formula  space group  system  theory  remark  result
Sn<sub>2</sub>VS<sub>5</sub>Se  Cm  2D slab, 1L nanosheet  MGGAC  doubtful  ionization potential (IP) 6.7 eV
RhNb<sub>4</sub>Ti<sub>4</sub>  I4/mmm  (100) slab, slab thickness = 9.6 Å  r2SCAN+D3(BJ)  -  calculated E<sub>g</sub> 0.0 eV
ordered YNi<sub>4</sub>Si<sub>0.5</sub>Ge<sub>0.5</sub>  Immm  -  r2SCAN  -  mean atomic volume 14 Å3/atom
InCdCsP<sub>2</sub>  C2/m  (100) slab, slab thickness = 13.7 Å  r2SCAN  -  surface energy per unit area 0.3 J/m2
Pt<sub>2</sub>SrAs<sub>2</sub>  P2<sub>1</sub>/c  (010) slab, slab thickness = 8.9 Å  LDA  doubtful: it includes the strain energy of another functional's geometry  surface energy per unit area 0.9 J/m2
Hf3SiN  Cmcm  (110) surface, 9.6 Å film  HSE06  -  average DOS within approximately ±0.2 eV of the Fermi level 0.416 states/eV per atom
Ti3CuZn2  P4/mmm  (110) surface, 7.8 Å film  r2SCAN+D3(BJ)  -  average DOS within approximately ±0.2 eV of the Fermi level 1.199 states/eV per atom
kotulskite (PdTe)  P6<sub>3</sub>/mmc  neutral Vac<sub>Pd</sub>, Te-rich limit, 32-atom supercell  SevenNet-l3i5 (machine-learned potential)  -  formation energy E<sub>f</sub> -0.5 eV
PbCO<sub>2</sub>Cl  C2/m  P<sub>C</sub>, 1 in every 8 substituted  PBEsol  doubtful: the cell's symmetry or starting geometry may have kept it from a lower structure  maximum spin magnetic moment on a single atom 0.079 μ_B
ordered Sn<sub>0.125</sub>Ge<sub>0.75</sub>Si<sub>0.125</sub>  Amm2  -  B3LYP  -  calculated HOMO-LUMO energy gap ΔE<sub>HL</sub> 0.185 eV
Ba2Mg4GaSn3  C222  Zn substituting for Mg (site 2 of 3), 1 in 12  r2SCAN+SOC  -  average DOS within approximately ±0.4 eV of the Fermi level 0.323 states/eV per atom
NiScLiSi  F-43m  neutral Li<sub>Si</sub>, 32-atom cell, chemical potentials of the pure elements  r2SCAN  -  formation energy E<sub>f</sub> 3.4 eV
Nb2VMo  Fm-3m  neutral Mo-on-V antisite, 32-atom cell, from the pure elements  HSE06  doubtful: it includes the strain energy of another functional's geometry  formation energy E<sub>f</sub> -0.5 eV
beta-SrHN  -  (010) slab, slab thickness = 5.8 Å  PET-MAD-S 1.6 (machine-learned potential)  -  surface energy per unit area 1.0 J/m2
Al<sub>6</sub>Cu<sub>2</sub>NiPt  Cm  (010) slab, slab thickness = 4.1 Å  PBEsol  -  surface energy per unit area 1.5 J/m2
Cu<sub>7</sub>LaO<sub>12</sub>  Im-3  -  r2SCAN+D3(BJ)  -  average DOS within approximately ±0.4 eV of the Fermi level 0.371 states/eV per atom
ScHCl  R-3m  W substituting for Sc, 1 in 8  r2SCAN+D3(BJ)  -  a-axis length 3.393 angstrom; c 26.67 angstrom; average distance from the impurity site to the 4 nearest atoms 1.919 angstrom; relative variation of the volume per atom -2.955 %
RhLiNa<sub>2</sub>Cl<sub>6</sub>  R3  neutral Rh<sub>Na</sub> (site 2 of 2), 30-atom cell, chemical potentials of the pure elements  PET-OMat-S (machine-learned potential)  -  formation energy E<sub>f</sub> 4.1 eV
MgZrGe2O7  C2  neutral O vacancy (site 3 of 4), 33-atom cell  r2SCAN  -  calculated width of the largest electronic gap close to E<sub>F</sub> 4.054 eV; calculated HOMO-LUMO energy gap ΔE<sub>HL</sub> 4.054 eV
Pd<sub>3</sub>Ta<sub>2</sub>  I4/mmm  (110) slab, slab thickness = 6.0 Å  r2SCAN  -  surface energy per unit area 2.3 J/m2
TaAs  P63/mmc  -  r2SCAN  -  a-axis length 3.379 angstrom; c 6.990 angstrom; density 12.29 g/cm^3; average nearest-neighbor distance 2.619 angstrom; smallest interatomic separation 2.619 angstrom
Sn<sub>4</sub>V<sub>6</sub>Zr  C2/m  neutral Va<sub>Sn</sub> (12-fold site), 33-atom cell, chemical potentials of the pure elements  SCAN+rVV10  doubtful: it includes the strain energy of another functional's geometry  formation energy E<sub>f</sub> 3.8 eV
PdCo<sub>5</sub>  P-3m1  -  WC  -  average DOS within approximately ±0.4 eV of the Fermi level 0.997 states/eV per atom; spin polarisation near the Fermi level -47.99 %; maximum spin magnetic moment on a single atom 1.796 μ_B
ordered Ba<sub>2.5</sub>Sr<sub>0.5</sub>Mg<sub>2</sub>  P4/mmm  Ca<sub>Ba</sub> (4-fold site), 1 in every 20 substituted  r2SCAN  -  energy of substitution 0.1 eV
ordered BaZr<sub>0.5</sub>Ti<sub>0.5</sub>O<sub>3</sub>  P4mm  neutral Vac<sub>Ba</sub>, cell size N<sub>atoms</sub> = 30  EV93  -  total spin moment m<sub>s</sub> of the cell 1.901 μ_B; maximum spin magnetic moment on a single atom 0.163 μ_B
Zn<sub>4</sub>NiCo<sub>11</sub>C<sub>2</sub>  I4mm  -  optPBE-vdW  -  average DOS within approximately ±0.4 eV of the Fermi level 1.124 states/eV per atom; spin polarisation near the Fermi level -58.89 %; maximum spin magnetic moment on a single atom 1.492 μ_B
SnHfZn2O6  P2_1/c, monoclinic  -  MACE-MPA-0 (machine-learned potential)  -  elastic-constant Debye temperature T<sub>D</sub> 488.0 K
Zr<sub>2</sub>Ge  -  (100)-cut slab, approximately 8 Å thick, with Sb on the outermost Ge sites  GAM  -  average DOS within approximately ±0.2 eV of the Fermi level 1.128 states/eV per atom
FeCo3Ni3  R3m  (11-20) surface, 4.9 Å film  r2SCAN  -  work function Φ 4.4 eV
AuPd<sub>6</sub>Fe<sub>2</sub>  Fmmm  (010) slab, slab thickness = 11.4 Å  PBEsol  -  work function Φ 5.0 eV
MoNi2  P6/mmm  -  PBEsol  -  K<sub>0</sub> 262 GPa
Ag3Al  P-6m2  -  PBEsol  doubtful  average band velocity magnitude at E<sub>F</sub> 11.35 10⁵ m/s